DFT results

monoclinic HfO2, Ti_Hf-C_O, charge +1, spin 1/2, on the O site with 3 Hf at a mean 2.08 Å, about C1 symmetry, nucleus: Hf with 6 O at 2.04 to 2.24 Å and 1 C at 2.36 Å, 2.36 Å from the atom with the most spin | DD-PBE0 on HSE06 geometries (remark: this charge is never the stable one) | Voronoi spin population of the atom: 0.013 electrons
3C-SiC, Au_Si, 3C polytype, charge +2, spin 1/2, about C3v symmetry, nucleus: Au with 4 C at 2.09 to 2.10 Å, part of the defect, 2.1 Å from the atom with the most spin | DD-PBE0 on HSE06 geometries | Voronoi spin population of the atom: 0.176 electrons